First-principles data

tetragonal Ni3 Pd1 in I4/mmm was studied in optB88-vdW, where its density of states within about 0.2 eV of the Fermi level equals 1.659 states/eV per atom, its spin polarisation near the Fermi level equals -78.94 % and its largest spin moment on one atom equals 0.689 μB.

Ba2Cu2PSbF2 in P4mm (on the lattice of Ba2Cu2AsSbF2) was studied in DFT (PBEsol), where its density of states within about 0.2 eV of the Fermi level equals 0.342 states/eV per atom.

tetragonal Hf1 Si1 Zr1 in I4/mmm (with the lattice vectors of ZrTiSi) was studied in DFT (r2SCAN), where its density of states within about 0.2 eV of the Fermi level equals 0.512 states/eV per atom, its shear modulus (Hill average) equals 85.01 GPa, its Young's modulus (Hill average) equals 221.1 GPa, its elastic constant C11 equals 246.7 GPa, its elastic constant C12 equals 185.5 GPa and its elastic constant C13 equals 103.9 GPa.

Within r2SCAN+D3(BJ), monoclinic As1 Hg1 Sb1 in C2/m is found to have a density of states within about 0.2 eV of the Fermi level of 0.312 states/eV per atom and an energy relative to the R3m structure of 48.82 meV/atom.

orthorhombic Ca3 La1 Se4 in Cmmm was studied in DFT (LDA), where its density of states within about 0.2 eV of the Fermi level equals 0.281 states/eV per atom.

Within DFT (r2SCAN), TiAg2Al5 in I4/mmm (on the lattice of TiCo2Al5) is found to have a density of states within about 0.2 eV of the Fermi level of 0.358 states/eV per atom, a shear modulus (Hill average) of 87.81 GPa, a Young's modulus (Hill average) of 232.4 GPa, an elastic constant C11 of 321.8 GPa, an elastic constant C12 of 135.1 GPa and an elastic constant C13 of 200.2 GPa.

Within hybrid DFT (HSE06), Hg4Ag in I4/m is found to have a density of states within about 0.2 eV of the Fermi level of 0.234 states/eV per atom.

hexagonal Al1 Mg1 Ni2 in P6_3/mmc was studied in DFT (PBEsol), where its density of states within about 0.2 eV of the Fermi level equals 0.576 states/eV per atom, its shear modulus (Hill average) equals 53.69 GPa, its Young's modulus (Hill average) equals 137.8 GPa, its energy relative to the P4/mmm structure equals 101.7 meV/atom, its Poisson's ratio (Hill average) equals 0.283 and its longitudinal speed of sound in a polycrystal equals 5.890 km/s.

BaCuZn2 in R-3m was studied in rSCAN, where its density of states within about 0.2 eV of the Fermi level equals 0.624 states/eV per atom, its mean Fermi velocity equals 5.315 10⁵ m/s and its energy relative to the Cmcm structure equals 15.28 meV/atom.

trigonal Ge1 P1 Tl1 in P3m1 was studied in DFT (PBEsol), where its density of states within about 0.2 eV of the Fermi level equals 0.044 states/eV per atom, its shear modulus (Hill average) equals 31.13 GPa, its Young's modulus (Hill average) equals 78.88 GPa, its elastic constant C11 equals 100.5 GPa, its elastic constant C12 equals 34.57 GPa and its elastic constant C13 equals 29.28 GPa.

Ag3Sn in P63/mmc (+1.6% biaxial strain in the (10-10) plane) was studied in DFT (LDA) (remark: doubtful), where its density of states within about 0.2 eV of the Fermi level equals 0.276 states/eV per atom.

Within DFT (r2SCAN), hexagonal As1 In1 in P-6m2 is found to have a density of states within about 0.2 eV of the Fermi level of 0.511 states/eV per atom.